La3NbO7 in Cmcm, -1.2% uniaxial strain along [100]; r²SCAN; directionally averaged hole effective mass (harmonic mean): 2.206 m₀; strain energy per atom: 1.202 meV per atom; σ (uniaxial, tension positive): -2.073 GPa
AgHF2 in #166, pressure: 12 GPa; HSE06@PBE; calculated Eg^dir: 3.734 eV
MnFe6Pt in #123; MACE-MPA-0 (machine-learned potential) (remark: without LO-TO splitting); maximum zone-center phonon frequency (no LO-TO splitting): 211 cm-1
FeBS3 in #167; GGA-PBE; E_f: -0.27 eV per atom